ωB97M-V//r2SCAN+rVV10 predicts that tetrakis(tert-butoxo)hafnium adsorbed on a full inhibitor layer of (dimethylamino)trimethylsilane (bound by SiMe3(NMe2) + H* → SiC3H9* + C2H7N; 2.8 per nm²) on amorphous SiO2 film surface with an areal OH density of 4.1/nm² (1.45 nm² surface unit cell) (remark: not checked against measurements; one patch of a glass that a learned potential made; the slab has a lower form) has a ΔE_ads for the molecularly adsorbed state (negative = stable) of -0.94 eV.